First-principles data

At the PBEsol level, tetragonal YCu4Al8 (I4/mmm) ((001) in-plane biaxial strain of +3%, no out-of-plane cell relaxation) shows an avg. NN distance r_NN of 2.663 Å, a shortest Y–X distance (X in the first shell) of 3.130 Å and a distance from Y to its farthest first-shell neighbor of 3.425 Å.

At the r2SCAN level, orthorhombic MnFe2Pd4Ni5 (Pmm2) shows a total magnetic moment per atom of 1.26 Bohr magnetons per atom.

At the PBE level, Ta2NbCN2 (Amm2) shows an average DOS within approximately ±0.4 eV of the Fermi level of 0.237 states/eV per atom.

At the PBE level, tetragonal Fe2CoAu (P4/mmm) (biaxial ε_∥ = -4.5%, (110) plane) shows a total magnetic moment per atom of 1.76 Bohr magnetons per atom.

According to GW (G0W0 from PBE), orthorhombic ordered Sn0.5Ge0.5O2 (Cmmm) (-3% uniaxial deformation along [001]) has a computed E_gap of 2.88 eV.

At the PET-OMAD-S+D3(BJ) (machine-learned potential) level, rhombohedral ScSbSe2Te (R3m) shows a G_Hill of 29.22 GPa, a VRH Young's modulus of 71.66 GPa, a second-order elastic constant C11 of 89.00 GPa, a second-order elastic constant C12 of 24.56 GPa, a second-order elastic constant C13 of 25.55 GPa and a second-order elastic constant C33 of 66.29 GPa.

At the PET-OMat-S (machine-learned potential) level, hexagonal TiSiC2 (P63mc) (remark: without LO-TO splitting) shows a highest-frequency Γ mode without LO–TO splitting of 780 cm⁻¹.

At the GFN1-xTB (tight binding) level, orthorhombic Ga3AlP2As2 (Pmm2) (+2% [001] uniaxial strain, lateral dimensions fixed) shows an E_strain of 2.546 meV atom⁻¹ and a uniaxial normal stress (compression negative) of 1.807 GPa.

According to SevenNet-l3i5+D3(BJ) (machine-learned potential), Al4As3Sb (Cm) has a G_Hill of 27.62 GPa and a VRH Young's modulus of 72.35 GPa.

At the PBE0@PBE level, a 2D form of PbZnSe2 (biaxial strain ε_∥ = +4.5%) shows a computed E_g (direct) of 1.794 eV.

At the rev-vdW-DF2 level, monoclinic ordered PdSe1.5S0.5 (P21) (biaxial ε_∥ = -0.75%, (001) plane) shows a mean atomic volume of 20.7 A^3/atom.

According to PBEsol, monoclinic ordered Sn0.5Si0.5O2 (P21) has a computed E_gap of 3.13 eV.

At the PBEsol level, orthorhombic AsTaO2Se2 (Cmmm) shows a mean atomic volume of 17.2 A^3/atom.

At the PBE+D4 level, HgPCl (R3m) (remark: doubtful: it includes the strain energy of another functional's geometry) shows a formation energy of -0.13 eV/atom.

According to r2SCAN, beta-SiC (biaxial ε_∥ = +1.5%, (001) plane) has an average electron effective mass of 0.30 mₑ. In the lab, unstrained SiC (zincblende, F-43m) shows an electron mass of 0.31 m_e.

At the PBE level, monoclinic InGaAl2P4 (Pm) shows an a-axis length of 6.878 Å, a cell length b of 3.970 Å, a c-axis lattice parameter of 6.889 Å, a mass density of 3.395 g/cm3, an avg. NN distance r_NN of 2.403 Å and a β (conventional cell) of 109.5 deg.

According to PW91, a 2D form of WVSe2Te2 (+3% uniaxial strain along the shortest lattice vector) has an average DOS within approximately ±0.2 eV of the Fermi level of 0.518 states/eV per atom.

According to PBEsol, tetragonal ordered Mg0.5Cd0.5Te (I-42d) (+3% [001] uniaxial strain, lateral dimensions fixed) has an avg. NN distance r_NN of 2.822 Å, a shortest Te–X distance (X in the first shell) of 2.816 Å and a distance from Te to its farthest first-shell neighbor of 2.838 Å.

According to PBE, Re13FeB6 (P3m1) has a formation energy of -0.22 eV/atom.

According to PBE, tetragonal AlCo6InN2 (P4/mmm) has an average DOS within approximately ±0.2 eV of the Fermi level of 0.686 states/eV per atom, a spin polarization near the Fermi level of -21.43 % and a largest local magnetic moment (spin contribution) of 0.812 μ_B.

At the WC level, rhombohedral LaScCO (R3m) (remark: doubtful) shows an average DOS within approximately ±0.2 eV of the Fermi level of 0.179 states/eV per atom.

At the MACE-MPA-0 (machine-learned potential) level, TaNbN (Cm) (+0.8% uniaxial strain along [100]) shows an E_strain of 0.741 meV atom⁻¹ and a uniaxial normal stress (compression negative) of 2.171 GPa.

At the HSE06+D3(BJ)-ATM level, monoclinic YAlGa2N4 (Pm) shows a computed E_gap of 2.87 eV.

According to PBEsol, InGaAs2 (Cm) (+1.6% uniaxial strain along [010]) has a distance from As to its farthest first-shell neighbor of 2.650 Å and an average transverse strain of -0.462 %.